Ti3Cr3Ge2Si (P-62m), (10-10)-oriented surface by r2SCAN meta-GGA → γ_surf 2.34 J m⁻²
FeCrTe5 (Pmm2) by r2SCAN+rVV10 → heat of formation -0.14 eV atom⁻¹
orthorhombic indium(II) sulfide (Pnnm) by r2SCAN+rVV10 → bulk modulus K 34 GPa
Zn2Sn2As3P (Pc) by r2SCAN+rVV10 → calculated band gap 0.62 eV
AuRhGe2S6 (C2/c) by r2SCAN+rVV10 → net magnetic moment μ 0.00 μ_B/atom
Li4O(O2) (Pm) by r2SCAN meta-GGA → V/N 8.2 Å3/atom
TiVZn4 (F-43m) by r2SCAN meta-GGA → rigidity modulus 80 GPa, Young's modulus of elasticity 195 GPa
ZnCoO2 (Pna2_1) by r2SCANh → heat of formation -1.52 eV atom⁻¹
LiMgCr6GaC3 (P2/m), (001) surface by r2SCAN meta-GGA → γ_surf 0.54 J m⁻²
ScW7 (Im-3m) by r2SCAN meta-GGA → density 17.10 g cm⁻³, cohesion energy 7.34 eV atom⁻¹, N(EF) 0.618 per eV per atom
ScGaAl2O6 (R3), (2-1-13)-oriented surface by r2SCAN meta-GGA → γ_surf 1.65 J m⁻²
MgMnO2 (R-3m) by r2SCAN meta-GGA → V/N 10.1 Å3/atom
Ba2Sr2BiSbTe (P212121) by HSE06 hybrid DFT → calculated band gap 1.74 eV
RbK2P (Fm-3m) by LAK → net magnetic moment μ 0.00 μ_B/atom
ScAlP2 (P3m1) by r2SCAN+rVV10 → net magnetic moment μ 0.00 μ_B/atom
HfSnO4 (Pca2_1) by r2SCAN+rVV10 → density 8.35 g cm⁻³, cohesion energy 6.47 eV atom⁻¹
La2V2Ge3 (C2/m) by r2SCAN meta-GGA → net magnetic moment μ 0.00 μ_B/atom
Rb3Cu4F12 (Im-3m) by DFT (PBEsol) → density 4.84 g cm⁻³, N(EF) 0.31 per eV per atom
TiTaO3F3 (R3) by HSE06 hybrid DFT → calculated band gap 4.45 eV
Tm2CuO4 (I4/mmm) by r2SCAN+U → bulk modulus K 173 GPa
Hf2P3 (P6_3/mmc), no spin by r2SCAN+rVV10 → V/N 19.6 Å3/atom
CaNiMoO6 (P-1) by r2SCAN+U → V/N 12.4 Å3/atom
Sn6Ge (C2/c) by r2SCAN meta-GGA → heat of formation 0.02 eV atom⁻¹
Rb3IrO4 (I4/mmm) by r2SCAN meta-GGA (remark: the magnetic order is undecided) → net magnetic moment μ 0.00 μ_B/atom